Simulation summary

| formula | case | method | remark | result |
|---|---|---|---|---|
| the fcc Cu(111) / 3 B atoms per nm² / fcc Cu(111) junction | listed from the bottom up, close-packed rows parallel, the two leads aligned | r2SCAN meta-GGA | an idealized interface | mean Bader net charge q of the B atoms in the interfacial layer -0.28 e; shortest boron-copper distance 2.09 Å |
| Ru(0001)/a-W₂B/Ru(0001) sandwich with a roughly 10 Å melt-quenched W₂B layer between hcp Ru electrodes | most stable of 3 small samples, stacking sequence given bottom to top, close-packed rows aligned | r2SCAN meta-GGA | a learned potential made the glass; the film has reacted with the leads | mean Bader net charge q of the B atoms in the interfacial layer -0.81 e; mean Bader net charge q of the W atoms in the interfacial layer 0.48 e |